Simulation summary

We ran OFR2 on Sc substituting for Zr (next to 4 Mg and 8 Zr) in MgZr4Zn [P4/mmm] (1 in 16) (remark: doubtful: it includes the strain energy of another functional's geometry) and found that its substitution energy is -0.38 eV.

We ran MACE-MPA-0 (machine-learned potential) on a Ru_Mg center (site 1 of 2) in Mg₂SiO₄ [#164] (1 in 8) and found that its substitution energy is 6.56 eV.

We ran PBEsol on a Nb_Si center (site 2 of 2) in Y₂Si₂O₇ [#11] (1 in 8) and found that its substitution energy is 2.89 eV.

We ran HSE06 on Zn substituting for In in Ti4InSnC2 [P-6m2] (1 in 4) (remark: doubtful: it includes the strain energy of another functional's geometry) and found that its substitution energy is 0.35 eV.

When a Cd_In center in InGaSe₃ [#11] (1 in 8) is calculated with PBEsol+D3(BJ) (remark: doubtful: it includes the strain energy of another functional's geometry), the substitution energy is 0.76 eV.

We ran r2SCAN+rVV10 on Fe substituting for Ir in IrP2 [P21/c] (1 in 12) and found that its substitution energy is 1.89 eV.

When La substituting for Sc in Sc2PBi [R-3m] (1 in 14) is calculated with PBEsol, the substitution energy is 0.05 eV.

We ran r2SCAN on Zn substituting for Si (4-fold site) in La2Pt4InSi3 [C222] (1 in 9) and found that its substitution energy is 0.01 eV.

When a Sr_La center (site 1 of 3) in La₅Y₃S₈ [#166] (1 in 10) is calculated with HSE06, the substitution energy is 0.36 eV.

When a Zr_Hf center in Hf₄InSn [#124] (1 in 16) is calculated with PBEsol, the substitution energy is -0.22 eV.

When Br substituting for Cl in Cs2NaFeCl6 [I4/mmm] (1 in 18) is calculated with AM05 (remark: doubtful: it includes the strain energy of another functional's geometry), the substitution energy is 0.39 eV.

When a S_N center (next to 6 Nb) in HfTa₂Nb₃N₆ [#187] (1 in 24) is calculated with MACE-MPA-0 (machine-learned potential), the substitution energy is 2.83 eV.

When a Hf_Al center in NiAs-type AlAs [#194] (1 in 18) is calculated with r2SCAN+SOC (remark: doubtful: it includes the strain energy of another functional's geometry), the substitution energy is -1.48 eV.

We ran PET-MAD-S 1.6 (machine-learned potential) on a Si_Ge center in SrCuPtGe₂ [#119] (1 in 10) and found that its substitution energy is -0.21 eV.

When an I_S center (next to 2 Mo and 1 Ta) in a sheet of TaMoS₂Se₂ (1 in 12) is calculated with r2SCAN, the substitution energy is 0.42 eV.

We ran PBEsol on a Sn_In center (site 1 of 4) in In₄Al₃PAs₆ [#160] (1 in 12) (remark: doubtful: it relaxed to a cell whose proportions differ from the given one's by over 8%) and found that its substitution energy is 0.83 eV.